Simulation summary

HSE06 on r²SCAN geometries gives an O atom (bonded to 3 In; 3.41 Å from the defect) at interstitial H (charge -1; as H on metal; nearest metals Ga at 1.8 Å, In at 2.0 Å, Zn at 2.3 Å, Ga at 2.9 Å and In at 3.2 Å) in amorphous InGaZnO4 (remark: such values missed their lab check; a learned potential made the glass; usually not the lowest form at this charge; includes a lasting rearrangement of the glass) a ¹⁷O QCC (C_Q) of 5.05 MHz.